r²SCAN+rVV10 shifted to the HSE06 gap predicts that KLiHgTe2 (space group I-4m2) has a long-wavelength limit of the optical refractive index n∞ of 2.70, an ε∞ of 7.28, an optical constant n at 589 nm of 3.16, a double refraction at long wavelengths of 0.160, a refractive-index anisotropy at 589 nm of 0.023 and a threshold energy for direct absorption of 1 per micrometer of 1.42 eV. hybrid DFT (HSE06) predicts that PdTe₅ (space group P2/m, #10) has a calculated band gap of 0.00 eV. r²SCAN+rVV10 shifted to the HSE06 gap predicts that InGaSe3 (space group C2/m) has a RI at 589 nm (vibration direction 4° from a) of 3.02, an index of refraction for b-polarized light (589 nm) of 3.23 and an index of refraction at 589 nm almost perpendicular to the ab-plane of 3.59. DFT (r2SCAN) gives Pd₂AgAl₃ (space group P4/mmm, #123) a K0 of 146 GPa. r²SCAN+rVV10 shifted to the HSE06 gap gives Ba₄SbAsO (space group I4mm, #107) a long-wavelength limit of the optical refractive index n∞ of 2.78, an ε∞ of 7.71, an optical constant n at 589 nm of 3.26, a double refraction at long wavelengths of 0.024, a refractive-index anisotropy at 589 nm of 0.445 and a threshold energy for direct absorption of 1 per micrometer of 1.23 eV. DFT (r2SCAN) gives SrScPd (space group P4/nmm, #129) a calculated band gap of 0.00 eV. r²SCAN+rVV10 shifted to the HSE06 gap gives antimony phosphate (SbPO₄) (space group Pnma, #62) a long-wavelength limit of the optical refractive index n∞ of 1.88, an ε∞ of 3.54, an optical constant n at 589 nm of 1.92, a double refraction at long wavelengths of 0.100, a refractive-index anisotropy at 589 nm of 0.114 and an Abbe number of 34. r²SCAN+rVV10 gives C13H15ClINO2 (space group P-1) an energy above the convex hull of 171 meV/atom, a cohesive energy of 4.73 eV per atom, a ρ of 1.83 g/cm³ and a heat of formation with spin-orbit effects included of -0.224 eV per atom. DFT (r2SCAN) predicts that EuPb (space group P4/mmm, #123) has an ε2^inter(3 eV) of 11 and an ε2^inter(5 eV) of 6.7. r²SCAN+U gives In₃CrF₆ (space group Fm3̄m, #225) a ρ of 4.82 g/cm³. hybrid DFT (HSE06) gives Cs₂Cu₃ZnF₁₂ (space group R3̄m, #166) a calculated band gap of 0.00 eV. DFT (r2SCAN) predicts that Ti₄WIr₅ (space group P4/mmm, #123) has an ε2^inter(3 eV) of 28 and an ε2^inter(5 eV) of 14. r²SCAN+U predicts that VWF₆ (space group R3̄, #148) has an energy above the convex hull of 13 meV/atom and a ρ of 5.32 g/cm³. hybrid DFT (HSE06) gives Fe₃Te₃O₉(TeO₃) (space group P2₁/c, #14) a calculated band gap of 1.96 eV. r²SCAN+rVV10 shifted to the HSE06 gap gives Ba2ZnAs2 (space group Cmc21) a refractive index for 589 nm light polarised parallel to the a-axis of 3.51, an index of refraction for b-polarized light (589 nm) of 3.58 and an index of refraction for c-polarized light (589 nm) of 3.51. DFT (r2SCAN) gives NbFeIrPt (space group I4̄m2, #119) a niobium electric field gradient (Vzz) of -1.05 ×10²¹ V/m², a (Vxx − Vyy)/Vzz at the Nb site of 0.00, an unsigned quadrupole coupling constant (QCC) of Nb of 8.12 MHz, a highest pure quadrupole resonance frequency of niobium of 1.35 MHz, an iron electric field gradient (Vzz) of 5.28 ×10²¹ V/m² and a (Vxx − Vyy)/Vzz at the Fe site of 0.00.